Ag5F4Br (I4/m), (100) surface, 11.7 Å film by DFT-HSE06 -> electron affinity χ 4.39 eV